Calculated properties

Q: What does r2SCAN+rVV10 give for cubic uranium dodecaboride [Fm-3m, cubic]?
A: The calculated density is 5.93 g/cm^3, the energy above the convex hull of competing phases is -67 meV atom⁻¹, the cohesive energy Ec is 6.56 eV atom⁻¹ and the total DOS at the Fermi energy is 0.25 per eV per atom.
In experiments on it, the density is 5.86 g/cm³.

Q: What does r²SCAN give for the (11-20) hexagonal Sr2Mg12Pt7 surface [P-6, hexagonal]?
A: The E_surf is 1.0 J/m^2.

Q: What does GGA-PBEsol give for cubic ordered Ga0.875Al0.125Bi [F-43m, cubic]?
A: The shear modulus is 21 GPa and the Young's modulus of elasticity is 55 GPa.

Q: What does HSEsol give for tetragonal AgMg2GaTe4 [I-42m, tetragonal]?
A: The calculated energy gap is 2.1 eV.